{"formula": "dittmarite-type KMgPO4·H2O", "case": "(110) surface, H termination above O and O, from the bulk band edges", "xc": "r2SCAN", "ionization potential [eV]": 6.2}
{"formula": "AgCu2TaS4", "sg": "P-42m", "case": "(100) surface, ending in half a plane of Cu over 2 S, from the bulk band edges", "xc": "r2SCAN", "ionization potential [eV]": 4.8}
{"formula": "Zn2(BO3)(OH)", "sg": "P21", "case": "(10-1) surface, ending in OH over Zn, from the bulk band edges", "xc": "r2SCAN", "ionization potential [eV]": 5.6}
{"formula": "BaNd2PtO5", "sg": "P4/mbm", "case": "(001) surface, a half-occupied layer of O termination above Nd2O, from the bulk band edges", "xc": "r2SCAN", "remark": "4f levels left out", "ionization potential [eV]": 5.3}
{"formula": "Cu4CdZnSn2S8", "sg": "P-42m", "case": "(110) surface, CdZnSn2S4 termination above Cu4S4, from the bulk band edges", "xc": "r2SCAN", "ionization potential [eV]": 5.3}
{"formula": "MgInBr3", "sg": "Pnma", "case": "(101) surface, ending in In over Br, In, 2 Br and Mg, from the bulk band edges", "xc": "HSE06", "ionization potential [eV]": 5.1}
{"formula": "LuBiO3", "sg": "Pnma", "case": "(010) surface, ending in half a plane of BiO over O, from the bulk band edges", "xc": "r2SCAN", "ionization potential [eV]": 4.9}
{"formula": "wurtzite ZnS", "case": "(10-10) surface, ZnS termination above ZnS, from the bulk band edges", "xc": "HSE06", "ionization potential [eV]": 6.8, "lab value": "ZnS (phase not stated): ionisation energy = 7.5 eV (photothreshold)"}
{"formula": "SrCaMn2O6", "sg": "Pmc21", "case": "(010) surface, 2 O termination above O, from the bulk band edges", "xc": "r2SCAN+U", "ionization potential [eV]": 6.2}
{"formula": "Ba4Bi2O", "sg": "I4mm", "case": "(103) surface, Bi termination above 2 Ba, from the bulk band edges", "xc": "r2SCAN+rVV10", "ionization potential [eV]": 4.1}
{"formula": "KCrP2S7", "sg": "C2", "case": "(10-1) surface, S termination above S, P, S, KCrS3, S and P, from the bulk band edges", "xc": "r2SCAN", "ionization potential [eV]": 6.1}
{"formula": "Co3Fe(PO4)4", "sg": "Pm", "case": "(010) surface, ending in 2 O over Co2P2O4, from the bulk band edges", "xc": "r2SCAN+U", "ionization potential [eV]": 8.9}
{"formula": "SrRu2O6", "sg": "P-31m", "case": "(10-11) surface, 2 O termination above Ru, from the bulk band edges", "xc": "HSE06", "ionization potential [eV]": 7.1}
{"formula": "MnGe2F6", "sg": "C2/c", "case": "(001) surface, F termination above GeF2, from the bulk band edges", "xc": "HSE06", "ionization potential [eV]": 7.2}
{"formula": "CaTa2O6", "sg": "C2/m", "case": "(010) surface, CaTa2O6 termination above CaTa2O6, from the bulk band edges", "xc": "HSE06", "ionization potential [eV]": 7.8}
{"formula": "InGa7As8", "sg": "F-43m", "case": "(110) surface, ending in Ga4As4 over InGa3As4, from the bulk band edges", "xc": "r2SCAN", "ionization potential [eV]": 5.1}
{"formula": "MnSn4Te5", "sg": "I4", "case": "(100) surface, SnTe termination above MnTe, from the bulk band edges", "xc": "HSE06", "ionization potential [eV]": 4.3}
{"formula": "γ-MnSe", "case": "(11-20) surface, MnSe termination above MnSe, from the bulk band edges", "xc": "r2SCAN", "ionization potential [eV]": 6.0}
{"formula": "stannite Ag2ZnSnS4", "case": "(001) surface, a half-occupied layer of Ag termination above 2 S, from the bulk band edges", "xc": "HSE06", "ionization potential [eV]": 5.6}
{"formula": "Cd3SeS2", "sg": "Fdd2", "case": "(010) surface, ending in Cd2SeS over Cd, from the bulk band edges", "xc": "HSE06", "ionization potential [eV]": 6.5}
{"formula": "monoclinic Li2TiO3", "case": "(001) surface, a half-occupied layer of Li termination above 3 O, from the bulk band edges", "xc": "HSE06", "ionization potential [eV]": 5.0}
{"formula": "Be2SnGeP4", "sg": "I-4", "case": "(101) surface, a half-occupied layer of P termination above Be, from the bulk band edges", "xc": "r2SCAN", "ionization potential [eV]": 5.0}
{"formula": "CdAlAsSe", "sg": "R3m", "case": "(11-20) surface, CdAlAsSe termination above CdAlAsSe, from the bulk band edges", "xc": "HSE06", "ionization potential [eV]": 5.9}
{"formula": "TaRuAs", "sg": "F-43m", "case": "(111) surface, Ta termination above Ru, from the bulk band edges", "xc": "HSE06", "ionization potential [eV]": 4.3}